Calculated properties

RuRhCo (I4mm, #107) by DFT-PBEsol => vL (polycrystal) 6.577 km s⁻¹, polycrystalline transverse sound velocity 3.803 km s⁻¹, Debye temperature derived from elastic moduli 543.2 K
LaMoO4 (C2/c, #15) by DFT-PBEsol => vL (polycrystal) 5.903 km s⁻¹, polycrystalline transverse sound velocity 3.028 km s⁻¹, Debye temperature derived from elastic moduli 425.7 K
K2Rb2CdP2 (R3m, #160) by DFT-PBEsol => vL (polycrystal) 3.147 km s⁻¹, polycrystalline transverse sound velocity 1.680 km s⁻¹, Debye temperature derived from elastic moduli 167.4 K
TaW2Mo (Fm-3m, #225) by PET-OMAD-S (machine-learned potential) => vL (polycrystal) 4.807 km s⁻¹, polycrystalline transverse sound velocity 2.383 km s⁻¹, Debye temperature derived from elastic moduli 316.0 K
SrPb2TeSe2 (Imm2, #44) by DFT-PBEsol => vL (polycrystal) 3.297 km s⁻¹, polycrystalline transverse sound velocity 1.778 km s⁻¹, Debye temperature derived from elastic moduli 188.6 K
Ni5Ge (C2/m, #12) by DFT-PBEsol => vL (polycrystal) 5.868 km s⁻¹, polycrystalline transverse sound velocity 2.849 km s⁻¹, Debye temperature derived from elastic moduli 431.9 K
ordered Ti2Ta0.5Nb0.5P (Amm2, #38) by DFT-HSE06 => vL (polycrystal) 6.698 km s⁻¹, polycrystalline transverse sound velocity 3.740 km s⁻¹, Debye temperature derived from elastic moduli 499.1 K
Cs2Sr4BiSbO10 (C2/m, #12) by DFT-PBEsol => vL (polycrystal) 5.050 km s⁻¹, polycrystalline transverse sound velocity 2.820 km s⁻¹, Debye temperature derived from elastic moduli 364.1 K
W4ReMo3Sn4 (Amm2, #38) by DFT-PBEsol => vL (polycrystal) 4.756 km s⁻¹, polycrystalline transverse sound velocity 2.655 km s⁻¹, Debye temperature derived from elastic moduli 334.2 K
CsRbCa2H6 (Fm-3m) by DFT-PBEsol => vL (polycrystal) 4.368 km s⁻¹, polycrystalline transverse sound velocity 2.718 km s⁻¹, Debye temperature derived from elastic moduli 338.5 K
Nb3V3CoRh (R3, #146) by DFT-HSE06 => vL (polycrystal) 6.521 km s⁻¹, polycrystalline transverse sound velocity 3.446 km s⁻¹, Debye temperature derived from elastic moduli 469.8 K
Sn7Si5 (Cm) by DFT-r2SCAN => vL (polycrystal) 4.495 km s⁻¹, polycrystalline transverse sound velocity 2.551 km s⁻¹, Debye temperature derived from elastic moduli 269.4 K
InAl4AsSb2P2 (Imm2) by PET-OMat-S (machine-learned potential) => vL (polycrystal) 5.186 km s⁻¹, polycrystalline transverse sound velocity 2.948 km s⁻¹, Debye temperature derived from elastic moduli 329.6 K
Cs4BeAsP (R3m, #160) by DFT (LDA) => vL (polycrystal) 2.587 km s⁻¹, polycrystalline transverse sound velocity 1.344 km s⁻¹, Debye temperature derived from elastic moduli 133.6 K
cubic ScN by PET-OMat-S (machine-learned potential) => vL (polycrystal) 9.698 km s⁻¹, polycrystalline transverse sound velocity 5.993 km s⁻¹, Debye temperature derived from elastic moduli 871.1 K; vs expt.: Debye temperature = 721 K
Mg6NiO8 (Fm-3m) by PBEsol+U => vL (polycrystal) 8.821 km s⁻¹, polycrystalline transverse sound velocity 5.369 km s⁻¹, Debye temperature derived from elastic moduli 831.2 K